{"compound": "Sr₆ZnIn", "space_group": "C2/m", "method": "HSE06", "near-Fermi-level density of states (DOS, window half-width ≈ 0.4 eV) [states/eV per atom]": 0.725}
{"compound": "Sc₄As₂PSe", "space_group": "P4/mmm", "method": "r²SCAN", "atomic volume [Å^3/atom]": 20.0}